Simulation summary

| Crystal | Space group | Functional | Heat of formation [eV per atom] |
|---|---|---|---|
| InNiLi2 | #216 | PET-OMat-S (machine-learned potential) | -0.23 |